When In<sub>2</sub>S<sub>2</sub>Se (I4<sub>1</sub>md, #109) is calculated with AK13, the mean electron effective mass is 0.63 electron masses.
We ran N12 on PbTiZn<sub>2</sub>O<sub>6</sub> (R3, #146) (remark: doubtful) and found that its mean electron effective mass is 0.49 electron masses.
We ran GGA-PBEsol on ordered LiIn<sub>0.5</sub>Al<sub>0.5</sub>Te<sub>2</sub> (I-4, #82) and found that its mean electron effective mass is 0.49 electron masses.
When MnCd<sub>2</sub>S<sub>3</sub> (P6<sub>3</sub>mc, #186) is calculated with r2SCAN+rVV10 (remark: not the ground state), the mean electron effective mass is 0.15 electron masses.
We ran BEEF-vdW on BaCaLaNbO6 (I-4) (remark: doubtful) and found that its mean electron effective mass is 1.76 electron masses.
We ran r2SCAN meta-GGA on ordered Cd<sub>0.2</sub>Hg<sub>0.6</sub>Zn<sub>0.2</sub>S (R3m, #160) and found that its mean electron effective mass is 0.05 electron masses.
When InGa2AlAsSb3 (Cm) is calculated with GGA-PBEsol (remark: doubtful: the gap is so narrow that the bands may be inverted), the mean electron effective mass is 0.02 electron masses.
When Ga<sub>2</sub>AuAgTe<sub>4</sub> (P1, #1) is calculated with HSE06 hybrid DFT (remark: doubtful: it relaxed to a cell whose proportions differ from the given one's by over 8%), the mean electron effective mass is 0.86 electron masses.
We ran HSE06 hybrid DFT on ordered Zn<sub>0.25</sub>Cd<sub>0.75</sub>Se<sub>0.25</sub>Te<sub>0.75</sub> (R3m, #160) and found that its mean electron effective mass is 0.12 electron masses.
When bismuth antimonate (BiSbO<sub>4</sub>) (I4<sub>1</sub>/a, #88) is calculated with GGA-PBEsol, the mean electron effective mass is 0.74 electron masses.
We ran r2SCAN meta-GGA on ordered Mg<sub>0.5</sub>Cd<sub>0.5</sub>SiP<sub>2</sub> (I-4, #82) and found that its mean electron effective mass is 0.40 electron masses.
We ran r2SCAN+D4+SOC on ordered Hg<sub>0.25</sub>Mg<sub>0.75</sub>Se<sub>0.25</sub>Te<sub>0.75</sub> (Amm2, #38) and found that its mean electron effective mass is 0.14 electron masses.
When RuTaAs (F-43m, #216) is calculated with MGGAC, the mean electron effective mass is 0.32 electron masses.
When PdNaCsH<sub>2</sub> (I4mm, #107) is calculated with M11-L (remark: doubtful: the gap is so narrow that the bands may be inverted), the mean electron effective mass is 0.60 electron masses.
We ran r2SCAN meta-GGA on TaLi<sub>2</sub>NaSSe<sub>3</sub> (Cm, #8) and found that its mean electron effective mass is 1.51 electron masses.
When BiAsTe<sub>2</sub>S (P2/m, #10) is calculated with revTPSS (remark: doubtful: the gap is so narrow that the bands may be inverted), the mean electron effective mass is 0.08 electron masses.